## the reaction SiH2Cl2* → SiHCl2* + H* on Si-terminated Mo5Si3(110)
harmonic transition-state theory on r2SCAN+rVV10//rev-vdW-DF2 results
remark: the same calculation in rev-vdW-DF2 missed its lab check on barriers; the barrier may be too low, as DFT didn't follow the whole path; it probably has a faster way to split
log10(kf/s⁻¹) at 200 °C: 12.4
log10(kf/s⁻¹) at 300 °C: 12.4
log10(kf/s⁻¹) at 400 °C: 12.4
log10 kb (s⁻¹ per site, unit coverages) at 300 °C: 6.0
log10 of the reactive sticking coefficient at 300 °C: 0.0

## zinc-blende CdS, Cl on the S site (Cl_S)
r2SCAN with HSE06 band edges results
remark: this method missed its lab check
maximum stable charge state: 1 e
minimum stable charge state: 0.00 e

## amorphous mixed oxide of indium, gallium and zinc in the atomic proportions 1:1:4, In atom (neighbours O at 2.13, 2.14, 2.18, 2.25, 2.30 and 2.64 Å; nearest metal Zn at 2.88 Å; 4.76 Å from the defect) at an O vacancy (charge +1; the missing O was bonded to 1 Ga and 2 Zn; nearest metals Zn at 1.8 Å, Ga at 1.9 Å, Zn at 2.3 Å, Zn at 3.5 Å and Zn at 3.6 Å)
LAK on r2SCAN geometries results
remark: a learned potential made the glass; this form is never the stable one in HSE06
s-projected atomic spin population (PAW sphere): 0.001 electrons
l = 1 projected spin population in the atom's PAW augmentation sphere: 0.000 electrons
d-projected spin population within the atomic PAW sphere: 0.000 electrons

## B in place of one Rh atom 5.2 Å below the Rh(110) surface, B relaxes off the site
rev-vdW-DF2 results
remark: this method missed its lab check on pure metals
E_form(B_Rh) with respect to BH₃(g) − 3/2 H₂(g) and solid Rh: -0.07 eV

## the gas-phase reaction WF6 + NH3 → WF5(NH2) + HF
transition-state theory on PBE0-D3(BJ) results
remark: not checked against measurements; the barrier from the reactants' complex may be much higher
log10 of the rate per molecule in s⁻¹ at a co-reactant partial pressure of 100 Pa and 200 °C: -6.7
log10 of the rate per molecule in s⁻¹ at a co-reactant partial pressure of 100 Pa and 300 °C: -5.0
log10 of the rate per molecule in s⁻¹ at a co-reactant partial pressure of 100 Pa and 400 °C: -3.8

## HfO₂ (No. 29), H–H defect pair (Hᵢ–Hᵢ), ground-state configuration in each charge state
r²SCAN results
remark: not checked against measurements
relaxation volume in charge state 0: 5.5 Å3
dE_f/dε for biaxial strain in the (001) plane, tension positive, q = 0: -126 meV/%
strain derivative of the defect formation energy under uniaxial tension along [100], charge state 0: -33 meV/%

## amorphous In-Ga-Zn oxide (In:Ga:Zn = 1:2:1), O atom (neighbours Ga at 1.85 Å (which has 4 O), Zn at 1.91 Å (4 O), In at 2.15 Å (6 O)), defect-free, quenched sample 1, 1 eV broadening, energy scale calibrated to ZnO's measured peak
r2SCAN with half a core hole results
remark: such values missed their lab check; a learned potential made the glass
O K-edge absorption onset at a cross section of 0.25 Mb: 532.49 eV
normalized first moment of the O K-edge XAS spectrum over 528–548 eV: 538.58 eV
oxygen K-edge absorption peak energy (1st of 3 peaks): 534.2 eV
energy of the 2nd of 3 peaks in the O K-edge XANES: 536.1 eV
O K-edge absorption peak energy (3rd of 3 peaks): 543.2 eV

## rutile titania (P4_2/mnm, no. 136), potassium-on-titanium substitution, in the growth that favours it most, with chemical potentials relative to the elements of -3.1 eV for K and -7.76 eV for Ti
r2SCAN with HSE06 band edges results
remark: not converged with the cell's size; not checked against measurements
charge-state +1 formation energy (EF at the VB maximum): 6.40 eV
charge-state 0 formation energy (EF at the VB maximum): 7.39 eV
charge-state -1 formation energy (EF at the VB maximum): 7.50 eV
charge-state -3 formation energy (EF at the VB maximum): 9.55 eV
ΔHf (EF = E_VBM + Eg/2): 4.48 eV